Calculations on RhPd₅(1 1 0) surface (space group P4/mmm) (5.8 Å thin film) with r2SCAN meta-GGA yield a surface energy of 1.86 J/m².
Calculations on ordered Zr₀.₂₅Ti₀.₇₅N(1 0 0) surface (space group I4/mmm) (4.3 Å thin film) with r2SCAN+rVV10 yield a surface energy of 1.73 J/m².
With DFT (PBEsol), we obtain for Ag₂SnTe₃(0 1 0) surface (space group Fdd2) (6.8 Å thin film) a surface energy of 0.31 J/m².
Calculations on TaPd₃(1 0 0) surface (space group P2₁/m) (9.5 Å thin film) with HSE06 hybrid DFT (remark: doubtful: it includes the strain energy of another functional's geometry) yield a surface energy of 1.94 J/m².